{"formula": "Ni3Pd3GeSi5", "sg": "P4mm", "xc": "SevenNet-l3i5 (machine-learned potential)", "remark": "doubtful: it relaxed to a cell whose proportions differ from the given one's by over 8%", "ΔEf [eV per atom]": -0.4}
{"formula": "SnAuSb", "sg": "F-43m", "xc": "DFT-r2SCAN", "ΔEf [eV per atom]": 0.0}
{"formula": "TaRuPt4", "sg": "F-43m", "xc": "DFT-r2SCAN", "ΔEf [eV per atom]": 0.0}
{"formula": "SnGe3S4", "sg": "Pmmm", "xc": "DFT (LDA)", "remark": "doubtful: it includes the strain energy of another functional's geometry", "ΔEf [eV per atom]": -0.4}